zincite (zinc monoxide), Mo substitutional on Zn, q = +3, S = 1/2, no electron-phonon scattering, orientational average
functional: r2SCAN + T-matrix and Boltzmann transport
remark: this method missed its lab check on dopants that give free carriers; the defect's scattering is probably a little low; leaves out scattering by the defect's spin or reorientation
κ_lat(300 K) at a defect concentration of 1×10¹⁷ cm⁻³: 47.9 W m⁻¹ K⁻¹
phonon thermal conductivity at 300 K and a defect density of 1 × 10¹⁸ cm⁻³: 46.8 W m⁻¹ K⁻¹
κ_lat(300 K) at a defect concentration of 1×10¹⁹ cm⁻³: 40.1 W m⁻¹ K⁻¹
phonon thermal conductivity at 300 K and a defect density of 1 × 10²⁰ cm⁻³: 22.2 W m⁻¹ K⁻¹
lattice thermal conductivity κ_L (300 K, 1e21 defects/cm³): 7.58 W m⁻¹ K⁻¹